Calculated properties

## Sr3Ga3Si2 (Cmcm)
DFT-r2SCAN results
optical dielectric constant (real part, 633 nm): 6.5
imaginary part of the dielectric function at 633 nm: 15

## monoclinic La4Ni2In3 (P2/m)
DFT-r2SCAN results
optical dielectric constant (real part, 633 nm): -1.2
imaginary part of the dielectric function at 633 nm: 21

## Zr4AuC2Bi (P-6m2)
DFT-r2SCAN results
optical dielectric constant (real part, 633 nm): -0.14
imaginary part of the dielectric function at 633 nm: 18

## hexagonal Zr4SbN2S (P-6m2)
DFT-r2SCAN results
optical dielectric constant (real part, 633 nm): -6.3
imaginary part of the dielectric function at 633 nm: 22

## tetragonal SrLaB12 (P4/mmm)
DFT-r2SCAN results
optical dielectric constant (real part, 633 nm): 5.9
imaginary part of the dielectric function at 633 nm: 0.71

## orthorhombic W5Rh6Pt (Immm)
DFT-r2SCAN results
optical dielectric constant (real part, 633 nm): -4.8
imaginary part of the dielectric function at 633 nm: 40

## Sr2CaGaO (P4/mmm)
r2SCAN+rVV10 results
optical dielectric constant (real part, 633 nm): 4.5
imaginary part of the dielectric function at 633 nm: 9.8

## rock-salt SnSe (Fm-3m)
r2SCAN+rVV10 results
optical dielectric constant (real part, 633 nm): 15
imaginary part of the dielectric function at 633 nm: 41

## Ca3PtN (Pnma)
DFT-r2SCAN results
optical dielectric constant (real part, 633 nm): 3.5
imaginary part of the dielectric function at 633 nm: 6.1

## cubic Rh7In (Fm-3m)
DFT-r2SCAN results
optical dielectric constant (real part, 633 nm): -29
imaginary part of the dielectric function at 633 nm: 21

## tetragonal Ir3Pt (P4/mmm)
DFT-r2SCAN results
optical dielectric constant (real part, 633 nm): -25
imaginary part of the dielectric function at 633 nm: 31

## tetragonal Mg2Pt3CuSi4 (P-4m2)
DFT-r2SCAN results
optical dielectric constant (real part, 633 nm): -10
imaginary part of the dielectric function at 633 nm: 10

## trigonal Sc3Pd2Cu (P-3m1)
DFT-r2SCAN results
optical dielectric constant (real part, 633 nm): -4.9
imaginary part of the dielectric function at 633 nm: 5.8

## HfFe6Ge6-type LuV6Sn6
DFT-r2SCAN results
optical dielectric constant (real part, 633 nm): 2.8
imaginary part of the dielectric function at 633 nm: 17

## Y2IrAgAl4 (Amm2)
DFT-r2SCAN results
optical dielectric constant (real part, 633 nm): -2.4
imaginary part of the dielectric function at 633 nm: 22

## hexagonal La3NiIn5 (P-62m)
DFT-r2SCAN results
optical dielectric constant (real part, 633 nm): 0.97
imaginary part of the dielectric function at 633 nm: 26